crystal; space group; system; method; d(Si–B) of the most stretched bond at tensile strain ε = 12.5% [Å]; d(Si–B) of the most stretched bond at tensile strain ε = 15% [Å]; d(Si–B) of the most stretched bond at tensile strain ε = 16.2% [Å]; d(Si–B) of the most stretched bond at tensile strain ε = 16.9% [Å]
elemental silicon; Fd-3m; ordered alloy formed by replacing 1 out of every 32 Si atoms with B, I-43m Si31B cell, zero net charge, [111] tensile loading, transverse and shear stresses relaxed; r²SCAN; 2.317; 2.413; 2.475; 2.600